At the r2SCAN on r2SCAN+rVV10 geometries level, a t-ZrO2 (112) slab in vacuum (P42/nmc, 8 cation layers) (indexed on a 3.6 × 3.6 × 5.2 Å cell, with 1 × (O replaced by NH) on each face per 37 Å² cell) (remark: not checked against measurements; the bare film is only metastable) shows an energy of reaction of the bare film with NH3 to release H2O, per O replaced by NH (exothermic if negative) of 0.969 eV.

According to one-shot HSE06 on r2SCAN+rVV10 orbitals and geometries, an antipolar o-Hf0.5Zr0.5O2 (100) film (Pbca, freestanding, 6 cation layers thick) (indexed on a 10.0 × 5.2 × 5.1 Å cell, Hf and Zr in alternate planes, with 2 × (O replaced by NH) on each face per 27 Å² cell) (remark: not checked against measurements; the bare film is only metastable) has an energy of reaction of the bare film with NH3 to release H2O, per O replaced by NH (exothermic if negative) of 0.823 eV.